First-principles data

According to DFT (PBEsol), the C-doped asymmetric (8 $\bar{9}$ 1 5)/(4 $\bar{3}$ $\bar{1}$ $\bar{1}$5) grain boundary (86°) in hcp Ru (energetically lowest configuration sampled, 3.86 solute atoms per square nanometre) (remark: not checked against measurements; the solute changed the boundary's structure) has a mean segregation energy per solute atom from the most favorable site in bulk Ru, negative if bound of -1.66 eV.